DFT results

When Sc$_{2}$ZrSe$_{4}$ [C2/m, no. 12] is calculated with r²SCAN (remark: metallic, and in good metals electrons carry most of the heat), the bulk-to-shear modulus ratio is 1.77, the compressional wave velocity is 4.83 km s⁻¹, the transverse acoustic velocity is 2.74 km s⁻¹, the Debye velocity is 3.05 km s⁻¹, the θ$_{D}$ is 318 K and the κ$_{ph}$,min is 0.70 W/mK. We ran r2SCAN+rVV10 on Sn$_{4}$Se$_{3}$S$_{2}$ [C2/m, no. 12] (remark: metallic, and in good metals electrons carry most of the heat) and found that its bulk-to-shear modulus ratio is 2.93, its compressional wave velocity is 3.30 km s⁻¹, its transverse acoustic velocity is 1.60 km s⁻¹, its Debye velocity is 1.80 km s⁻¹, its θ$_{D}$ is 180 K and its κ$_{ph}$,min is 0.41 W/mK. When OsTe2 [Pa-3] is calculated with r²SCAN, the bulk-to-shear modulus ratio is 1.42, the compressional wave velocity is 4.94 km s⁻¹, the transverse acoustic velocity is 2.98 km s⁻¹, the Debye velocity is 3.29 km s⁻¹, the θ$_{D}$ is 348 K and the κ$_{ph}$,min is 0.77 W/mK. We ran r²SCAN on Hf$_{2}$GeAs [P4/mmm, no. 123] (remark: metallic, and in good metals electrons carry most of the heat) and found that its bulk-to-shear modulus ratio is 1.73, its compressional wave velocity is 4.65 km s⁻¹, its transverse acoustic velocity is 2.66 km s⁻¹, its Debye velocity is 2.95 km s⁻¹, its θ$_{D}$ is 325 K and its κ$_{ph}$,min is 0.76 W/mK. When TbOsB$_{2}$ [Pnma, no. 62] is calculated with r²SCAN (remark: metallic, and in good metals electrons carry most of the heat), the bulk-to-shear modulus ratio is 1.60, the compressional wave velocity is 5.67 km s⁻¹, the transverse acoustic velocity is 3.31 km s⁻¹, the Debye velocity is 3.67 km s⁻¹, the θ$_{D}$ is 471 K and the κ$_{ph}$,min is 1.3 W/mK. When LaAgPF [P4/nmm, no. 129] is calculated with r²SCAN, the bulk-to-shear modulus ratio is 1.94, the compressional wave velocity is 4.99 km s⁻¹, the transverse acoustic velocity is 2.76 km s⁻¹, the Debye velocity is 3.07 km s⁻¹, the θ$_{D}$ is 347 K and the κ$_{ph}$,min is 0.84 W/mK. We ran r²SCAN on Ca3Ga2P4 [C2/c] and found that its bulk-to-shear modulus ratio is 1.64, its compressional wave velocity is 5.88 km s⁻¹, its transverse acoustic velocity is 3.41 km s⁻¹, its Debye velocity is 3.79 km s⁻¹, its θ$_{D}$ is 401 K and its κ$_{ph}$,min is 0.89 W/mK. We ran r²SCAN on Sc$_{2}$AsSe [Pmmn, no. 59] (remark: metallic, and in good metals electrons carry most of the heat) and found that its bulk-to-shear modulus ratio is 1.50, its compressional wave velocity is 5.79 km s⁻¹, its transverse acoustic velocity is 3.44 km s⁻¹, its Debye velocity is 3.81 km s⁻¹, its θ$_{D}$ is 414 K and its κ$_{ph}$,min is 0.94 W/mK. When Ca$_{3}$Al$_{2}$Ge$_{3}$ [Pnma, no. 62] is calculated with r²SCAN (remark: metallic, and in good metals electrons carry most of the heat), the bulk-to-shear modulus ratio is 1.25, the compressional wave velocity is 5.65 km s⁻¹, the transverse acoustic velocity is 3.52 km s⁻¹, the Debye velocity is 3.88 km s⁻¹, the θ$_{D}$ is 407 K and the κ$_{ph}$,min is 0.88 W/mK. We ran r²SCAN on ScAg$_{3}$In [Cmcm, no. 63] (remark: metallic, and in good metals electrons carry most of the heat) and found that its bulk-to-shear modulus ratio is 3.88, its compressional wave velocity is 3.88 km s⁻¹, its transverse acoustic velocity is 1.70 km s⁻¹, its Debye velocity is 1.92 km s⁻¹, its θ$_{D}$ is 215 K and its κ$_{ph}$,min is 0.57 W/mK. When Sc$_{2}$PtIn [P4/mmm, no. 123] is calculated with r²SCAN (remark: metallic, and in good metals electrons carry most of the heat), the bulk-to-shear modulus ratio is 3.21, the compressional wave velocity is 3.96 km s⁻¹, the transverse acoustic velocity is 1.86 km s⁻¹, the Debye velocity is 2.09 km s⁻¹, the θ$_{D}$ is 229 K and the κ$_{ph}$,min is 0.58 W/mK. We ran r²SCAN on Li$_{5}$NCl$_{2}$ [R-3m, no. 166] and found that its bulk-to-shear modulus ratio is 1.35, its compressional wave velocity is 6.60 km s⁻¹, its transverse acoustic velocity is 4.03 km s⁻¹, its Debye velocity is 4.45 km s⁻¹, its θ$_{D}$ is 556 K and its κ$_{ph}$,min is 1.4 W/mK.